DFT results

chalcopyrite copper indium telluride(110) slab / r2SCAN+rVV10 / ionization potential: 4.83 eV
sulvanite-type Cu3VTe4 in P-43m, temperature: 600, bands: hse06, carriers: electrons, doping: 19 / AMSET without the carriers' screening of phonons (r2SCAN's bands fitted to HSE06's, with spin-orbit coupling) / Seebeck coefficient with 10¹⁹ electrons per cm³ at 600 K by AMSET: -530 μV/K / peak power factor with electrons at 600 K by AMSET: 47.0 μW/(cm K²) / peak power factor with electrons at 600 K by AMSET along the best axis: 47.0 μW/(cm K²) / ratio of the best axis's peak power factor with electrons at 600 K by AMSET to the worst axis's at that doping: 1.0 / peak figure of merit with electrons at 600 K for an assumed lattice: 1.44
trigonal LiSc6B8N3 in P-3m1, #164 / r2SCAN meta-GGA / density: 3.63 g/cm³ / energy above competing phases: 77 meV/atom / cohesive energy: 6.12 eV/atom / states at Fermi level: 0.25 per eV per atom
orthorhombic CaAlAsO4 in Ccc2, #37 / r2SCAN meta-GGA / shear modulus: 32 GPa / Young's modulus: 84 GPa
Co4Cr2O9 in Pbcn / HSE06 hybrid DFT / calculated band gap: 2.99 eV
triclinic K4NaCaNi6O12 in P1, #1, temperature: 300 / Boltzmann equation in PET-OMat, on a structure that the potential relaxed and DFT didn't (remark: without scattering by spins) / lattice thermal conductivity along b at 300 K by the Boltzmann equation in a learned potential: 1.10 W/(m K) / lattice thermal conductivity along c at 300 K by the Boltzmann equation in a learned potential: 4.16 W/(m K)
cubic Ni3Be5 in Im-3m, #229 / r2SCAN meta-GGA / bulk modulus: 179 GPa
orthorhombic GaSbSeS2 in Cmc2_1, #36 / optB88-vdW / density: 4.26 g/cm³ / energy above competing phases: 50 meV/atom